{"formula": "Cs3KAu2AsP", "sg": "Pm", "xc": "OFR2", "energy of formation [eV per atom]": -0.5}
{"formula": "Sr2ZnGa3", "sg": "Pmm2", "xc": "HSE06", "remark": "doubtful: it includes the strain energy of another functional's geometry", "energy of formation [eV per atom]": -0.4}
{"formula": "SrV2PdSe8", "sg": "P-3", "xc": "r2SCAN+D3(BJ)", "energy of formation [eV per atom]": -0.7}
{"formula": "K3AuSeS", "sg": "R3c", "xc": "WC", "remark": "doubtful: it includes the strain energy of another functional's geometry", "energy of formation [eV per atom]": -1.0}
{"formula": "TiCu4Al3", "sg": "P4/mmm", "xc": "PET-OMat-S (machine-learned potential)", "energy of formation [eV per atom]": -0.3}
{"formula": "BaSrCa2I8", "sg": "Immm", "xc": "r2SCAN", "energy of formation [eV per atom]": -2.1}
{"formula": "Mg2CdHg4Te7", "sg": "R3m", "xc": "rev-vdW-DF2", "remark": "doubtful: it includes the strain energy of another functional's geometry", "energy of formation [eV per atom]": -0.3}
{"formula": "BaPbC4N4S4", "sg": "C2", "xc": "SevenNet-l3i5 (machine-learned potential)", "energy of formation [eV per atom]": -0.3}